DFT results

Task: estimate the ωB97M-V//r2SCAN+rVV10 result for SiH2(NMe2)2 adsorbed on bare monoclinic HfO2(-111) (not dissociated, surface concentration 0.76E14 cm-2) (remark: not checked against measurements).
Answer: adsorption energy (negative if bound) -2.53 eV

Task: estimate the DFT-r2SCAN result for an In atom (with a share of the trapped electrons; neighbours O at 2.19, 2.20, 2.25, 2.27 and 2.29 Å; nearest metal In at 3.04 Å; 1.97 Å from the defect) at an O vacancy (charge 0; the missing O was bonded to 3 In; nearest metals In at 1.7 Å, In at 2.0 Å, In at 2.1 Å, In at 3.7 Å and In at 3.7 Å) in a-In-Ga-O (cation ratio In:Ga = 3:1) (remark: such values missed their lab check, which had only other elements; a learned potential made the glass; the structure isn't a minimum in HSE06; it may ionize in a larger cell).
Answer: C_Q(¹¹⁵In) 111 MHz and EFG asymmetry parameter η 0.74

Q: What does DFT-r2SCAN give for monoclinic (P21/c) ZrO2 with Si on 3.12% of the cation sites (stress-free, one quasi-random Zr31SiO64 cell) (remark: not checked against measurements)?
A: The average ion-clamped dielectric constant ε_∞ is 4.80.

Q: What does optB88-vdW//rev-vdW-DF2 give for bond cleavage in N2H4* yielding NH2NH* and H* on the (0001) facet of Ru after preadsorption of 1.9 C5H4Et per nm² (in-plane cell area 1.59 nm²) (remark: the same calculation in rev-vdW-DF2 missed its lab check on clean surfaces' barriers)?
A: The barrier height from the adsorbed reactant to the transition state is 0.82 eV and the reverse reaction barrier with respect to separately adsorbed products is 1.73 eV.

Q: What does HSE06 ΔSCF on r2SCAN+rVV10 geometries give for a C atom (in CH3O3S, which has no bond to the surface; bonded to 3 H and S) of reacted MeSO3H (split into CH3O3S (with no bond to the surface) and H (on O)) on hydroxylated α-Al2O3(0001) termination with 15.3 μ-OH/nm² (θ = 0.73 nm⁻²) (remark: not checked against measurements; other products may be lower)?
A: The C 1s core-level shift (CLS) referenced to C with 3 H and one S as bonded neighbors in the free methanesulfonic acid molecule is -2.10 eV.

Task: estimate the transition-state theory on r2SCAN+rVV10 result for the reaction O-[C4H12NSi]* + Ti(NMe2)4 → O-Ti(NMe2)3* + [C4H12NSi]NMe2 (Ti(NMe2)4 = tetrakis(dimethylamido)titanium) at a full inhibitor layer of bis(dimethylamino)dimethylsilane (bound by SiMe2(NMe2)2 + H* → SiC4H12N* + C2H7N; 2.1 per nm²) on amorphous SiO2 with 4.1 OH/nm² (cell footprint 1.45 nm², gas pressure set to 10 Pa) (remark: not checked against measurements; an unconfirmed saddle; one patch of a glass that a learned potential made; the slab has a lower form; with estimated vibrations).
Answer: log10 of the attempt frequency for reaction from the adsorbed state in s⁻¹ at 250 °C 11.2 and log10 of the surface reaction rate constant relative to the adsorbed state, k in s⁻¹, T = 250 °C -10.6

Q: What does r2SCAN+rVV10 give for the etch step H2O2(g) → OH (on its neighbour Si) + OH (on the site's own Si), with the surface's Si-Si (the named bond) parted, which frees SiF3(OH) (the first reaction of H2O2 near the Si-Si back bond of (*Si)SiF3; once the site has reacted with 2 HF) on Si(111) with one H bonded to every outermost Si atom (surface area of 1.15 nm² per cell) (remark: this method missed its lab check on barriers; another bond may react more easily)?
A: The E(TS) − E(adsorbed state) is 0.71 eV, the transition state energy with respect to the separated reactants is 0.41 eV, the activation energy of the reverse reaction is 6.07 eV and the effective barrier, defined as the largest rise from any state to a later state is 0.71 eV.

Task: estimate the DFT-r2SCAN result for a Zn atom (with a share of the trapped electrons; neighbours O at 1.88, 2.14 and 2.14 Å; nearest metal In at 2.60 Å; 3.89 Å from the defect) at an O vacancy holding one H (charge -1; as H on metal; the missing O was bonded to 1 In and 2 Ga; nearest metals Ga at 1.6 Å, In at 2.3 Å, Ga at 2.6 Å, Zn at 3.5 Å and Ga at 3.5 Å) in a-InGaZnO4 at a low density of 5.53 g/cm³ (remark: such values missed their lab check; a learned potential made the glass; metals trap two of the electrons, and in HSE06 such forms are almost never as stable as charge +1; includes a lasting rearrangement of the glass).
Answer: electric quadrupole interaction constant C_Q(⁶⁷Zn) -29.8 MHz and EFG asymmetry parameter η 0.20

Q: What does RPBE//rev-vdW-DF2 give for the reaction MoCp(CO)3* → MoCp(CO)2* + CO* on Mo(110) (remark: this method puts whole depositions too far uphill)?
A: The ΔE_rxn (species adsorbed separately) is 0.01 eV.

Q: What does optB88-vdW//r2SCAN+rVV10 give for the reaction CF3C2H4SH → C3H4F3S* + H* (by C-H scission) on bare tungsten(110) (A = 1.13 nm² per cell) (remark: not checked against measurements)?
A: The energy of the adsorbed products relative to the separated reactants, with surface annealing is -2.05 eV.

Q: What does ωB97M-V/SMD//B3LYP-D4 give for the aqueous-phase attack of the NH2O⁻ ion that cleaves the Si–N bond of Si(NH2)2F-NHSiH3 (a cluster representing silicon nitride) (3 additional explicit water molecules, 1 M etchant, associative mechanism) (remark: this method missed its lab check; the vibrations don't confirm a saddle)?
A: The electronic energy of the fifth transition state (Si–N bond breaking) relative to the isolated reactants is -47.7 kJ/mol.

Q: What does CCSD(T)//ωB97X-D3(BJ) give for the gas-phase dissociative electron attachment e⁻ + Te(tBu)2 → Te(tBu)⁻ + tBu (remark: not checked against measurements)?
A: The 0 K thermochemical threshold energy is 0.16 eV.

Task: estimate the HSE06 on r2SCAN geometries result for an O atom (neighbours Ga at 1.81 Å (which has 3 O), Ga at 2.01 Å (5 O), Ga at 2.11 Å (5 O); 3.0 Å from the defect) at an O vacancy holding one H (charge 0; as H on metal; the missing O was bonded to 3 Ga; nearest metals Ga at 1.3 Å, Ga at 1.7 Å, Ga at 2.8 Å, Ga at 3.3 Å and Ga at 3.5 Å) in amorphous Ga-Zn oxide (Ga:Zn = 5:1) (remark: a learned potential made the glass; this form is never the stable one in HSE06).
Answer: N_s↑ − N_s↓ in the atom's PAW sphere 0.004 electrons and p-projected spin density integrated over the atomic PAW sphere 0.047 electrons

Task: estimate the DFT-r2SCAN result for an O atom (bonded to 2 In and 2 Zn at 1.99 to 2.18 Å) in amorphous In-Ga-Zn oxide (In:Ga:Zn = 5:1:3) (defect-free, quenched sample 1) (remark: such values missed their lab check; a learned potential made the glass).
Answer: ¹⁷O quadrupolar coupling constant C_Q -1.85 MHz and EFG asymmetry parameter η 0.63

Task: estimate the DFT-HSE06 result for V_O in a-In-Ga-Zn-O (In:Ga:Zn = 1:2:1) (S7 (171-atom structural model)) (remark: a learned potential made the glass; not checked against measurements).
Answer: long-range migration enthalpy E_m from the ground-state site, q = +2 1.87 eV

Q: What does LAK on r2SCAN geometries give for an O atom (neighbours Zn at 1.99 Å (which has 4 O), Zn at 2.00 Å (4 O), In at 2.06 Å (5 O), In at 2.12 Å (5 O); 2.47 Å from the defect) at an O vacancy holding two H (charge +1; as two H on metals; the missing O was bonded to 3 In and 1 Zn; nearest metals In at 2.2 Å, In at 2.2 Å, In at 2.5 Å, Zn at 2.6 Å and In at 3.3 Å) in a-In-Zn-O (cation ratio In:Zn = 2:1) (remark: a learned potential made the glass; the structure isn't a minimum in HSE06; this form is never the stable one in HSE06)?
A: The A_iso(¹⁷O) is -31.0 MHz, the principal ¹⁷O HFCC (smallest in magnitude) is -12.1 MHz, the oxygen-17 principal hyperfine parameter A of intermediate magnitude is -12.5 MHz and the largest-magnitude principal value of the ¹⁷O hyperfine tensor is -68.3 MHz.

Task: estimate the PBE0-D3(BJ)//ωB97X-D3(BJ) result for the gas-phase EI fragmentation pathway ClNO2 + e⁻ → ClNO + O⁺ + 2e⁻ (remark: not checked against measurements).
Answer: 0 K thermochemical threshold energy 17.03 eV

Task: estimate the r2SCAN+rVV10 result for the reaction P-O + HF → P-F + H-O of one molecule with one P-O bond in BPSG with an atomic ratio B:P:Si = 3:2:14 (modeled as Si28B6P4O75) (reactant state with the molecule adjacent to one representative 1.57 Å bond, target P linked to 4 O, leaving-group O linked to 1 P and 1 Si at 134° to that bond) (remark: the glass is a bond-switching model).
Answer: QTAIM charge of the attacked P center 3.79 e, Bader charge of the leaving oxygen -1.59 e, net Bader charge on the reacting molecule's F -0.80 e and transferred-H Bader charge 0.75 e

Q: What does r2SCAN on HSE06 geometries give for the C_i defect in monoclinic zirconium dioxide (space group P2_1/c, No. 14) (charge +3, spin 1/2, about C1 symmetry, nucleus: O with 1 C at 1.35 Å and 3 Zr at 2.21 to 2.35 Å, 1.35 Å from the atom with the most spin) (remark: this charge is never the stable one)?
A: The ¹⁷O C_Q is -7.63 MHz and the Voronoi spin population of the atom is 0.095 electrons.

Q: What does r2SCAN+rVV10//rev-vdW-DF2 give for HBr* on γ-TiAl(110) with Al termination (remark: the same calculation in rev-vdW-DF2 missed its lab check on binding energies; the slab's lower magnetic state isn't used)?
A: The Gibbs adsorption energy within the harmonic approximation at 200 °C and 10 Pa is 0.72 eV, the Gibbs adsorption energy within the harmonic approximation at 300 °C and 10 Pa is 0.92 eV and the Gibbs adsorption energy within the harmonic approximation at 400 °C and 10 Pa is 1.12 eV.

Task: estimate the r2SCAN+rVV10 result for a surface Si atom (bonded to 3 N and H; 0.3 Å below the adsorbate-free surface's top heavy atom) beside intact adsorbed SiH4 on beta-Si3N4 (0001) (clean surface) (θ = 0.67 nm⁻²) (remark: the surface is metastable, as it has a lower form; at best metastable, as a reacted form is lower).
Answer: shortest Si–N bond length 1.61 Å, max. Si-N bond distance 1.78 Å and r(Si-H) 1.64 Å

Task: estimate the DFT-PBEsol result for the band of the umbrella of CH3 bonded to C (mixed with the wag of CH2 bonded to C and N; 3 modes per cell) at the reacting site after the step O-H* + Hf(NEtMe)4 → O-Hf(NEtMe)3* + HNEtMe on Ge(100)-(2×1), with one OH and one H on each dimer, and every OH on the same side of the row (1.3 nm² cell) (remark: not checked against measurements; the product may have lower forms; rough, from few k-points).
Answer: IR band intensity per simulation cell (sum over both field directions parallel to the surface) 68 km/mol

Q: What does PBE0-D3(BJ) give for gaseous GaF3(PMe3)?
A: The d(Ga-F), centre to ligand is 1.761 Å, the d(Ga-P), centre to ligand is 2.386 Å, the IAO partial charge of the central Ga atom is 1.27 e and the q_Bader(Ga), central atom is 1.92 e.

Task: estimate the DFT-PBEsol result for rutile-structured TiO2 with Pb-for-Ti and F-for-O substitutions (1 and 2, respectively, per 8-f.u. supercell) (energetically preferred among the configurations studied, free of stress, space group No. 44 (Imm2), a ≤ b (ideal rutile host axes)) (remark: not checked against measurements).
Answer: a 4.991 Å, lattice parameter b 4.991 Å, c lattice parameter 2.972 Å, V/Z 36.38 Å^3 and max(abs(α − 90°), abs(β − 90°), abs(γ − 90°)) 10.6 degrees

Q: What does scalar-relativistic MP2 give for a single gas-phase pair of neutral H and Co atoms (b = 0 trajectory on the lowest electronic state found, as a function of relative translational energy) (remark: not checked against measurements)?
A: The distance of closest approach at 3000 eV is 0.0766 Å.

Task: estimate the HSE06 ΔSCF on r2SCAN geometries result for the Ta_Sn-Zn_Sn associate in rutile tin dioxide (space group P4_2/mnm, No. 136) (charge -1, atom: Zn with 6 O at 2.04 to 2.30 Å, part of the defect) (remark: such values missed their lab check, which had only other elements).
Answer: Zn 2p core-level binding energy shift relative to substitutional Zn on the Sn site in charge state -2 0.90 eV

Q: What does DFT-HSE06 give for tetragonal P42/nmc Hf0.5Zr0.5O2 co-doped with Y on 3.12% of cation sites and H on 1.56% of anion sites (zero external stress, random alloy modelled by one Zr16Hf15YO63H SQS) (remark: the same calculation in r2SCAN+rVV10 missed its lab check; functionals disagree widely)?
A: The tr(ε^S)/3 (static, relative) is 64.7, the smallest principal component of the clamped static dielectric tensor is 18.3, the intermediate principal component of the static permittivity tensor (clamped) is 86.1 and the maximum principal static dielectric constant, strain-clamped is 89.7.